strontium (0001)/lead fluoride (111) by r2SCAN+rVV10 (remark: this method failed a lab check: work of separation) → interfacial work of separation 1.05 J m-2
SiC<sub>2</sub>N<sub>4</sub> (111)/hafnium disulfide (0001) by r2SCAN+rVV10 with HSE06 band edges → barrier height for holes going from the film to the substrate -0.743 eV, barrier height for electrons going from the substrate to the film 2.97 eV
titanium monosilicide (110)/tungsten diselenide (0001) by r2SCAN+rVV10 → minimum interfacial distance 2.68 Å, interface dipole potential -0.0885 eV
niobium (100)/magnesium fluoride (100), lattice match 3 by r2SCAN+rVV10 → minimum interfacial distance 2.28 Å, interface dipole potential -0.274 eV
Pnma YFeO3(100) on Pca21 HfO2(110) by r2SCAN+rVV10 with HSE06 band edges → barrier height for holes going from the film to the substrate 1.06 eV, barrier height for electrons going from the substrate to the film -1.35 eV
KInTe<sub>2</sub> (100)/BaMg<sub>2</sub>P<sub>2</sub> (0001) by r2SCAN+rVV10 with HSE06 band edges → barrier height for holes going from the film to the substrate -1.28 eV, barrier height for electrons going from the substrate to the film -1.42 eV
Pa-3 RuSe2(100) on I-42d AgGaS2(101) by r2SCAN+rVV10 with HSE06 band edges → barrier height for holes going from the film to the substrate -0.0525 eV, barrier height for electrons going from the substrate to the film -1.10 eV
nickel monosilicide (011)/arsenic (0001) by r2SCAN+rVV10 → interfacial work of separation 1.05 J m-2, minimum interfacial distance 2.28 Å, work function difference (film minus the substrate) 0.342 eV
1L-carbon monofluoride/1L-bismuth selenide by r2SCAN+rVV10 → binding energy between the layers 12.1 meV/Å², d<sub>interlayer</sub> 2.97 Å, interface dipole energy -0.0638 eV
zinc diselenide (110)/copper indium diselenide (101) by r2SCAN+rVV10 → interfacial work of separation 0.717 J m-2, minimum interfacial distance 2.34 Å, interface dipole potential 0.151 eV
cobalt monosilicide (110) contact on gallium antimonide (110) by r2SCAN+rVV10 with HSE06 band edges (remark: this method failed a lab check: a barrier's change between two metals on one substrate) → n-type Schottky barrier height 0.401 eV, p-type Schottky barrier height 0.214 eV
ScZrN<sub>2</sub> (space group P4/mmm, No. 123) by r2SCAN → mean atomic volume 12 Å³/atom
gallium nitride–amorphous aluminum orthoborate interface by r2SCAN with hybrid band edges (remark: a learned potential made the glass) → valence band offset (hole barrier) 1.74 eV
indium (110)/TaMoN (001) by r2SCAN+rVV10 → interfacial work of separation 1.26 J m-2, minimum interfacial distance 2.97 Å, work function difference (film minus the substrate) 1.49 eV
CaGa<sub>4</sub>O<sub>7</sub> (110)/sodium lutetium sulfide (10-14) by r2SCAN+rVV10 → interfacial work of separation 1.44 J m-2, minimum interfacial distance 2.05 Å, interface dipole potential 0.251 eV
P-3m1 Mg3Sb2(10-11) on P63/mmc Li3As(10-11) by r2SCAN+rVV10 → interfacial work of separation 1.01 J m-2, minimum interfacial distance 2.59 Å, interface dipole potential 1.06 eV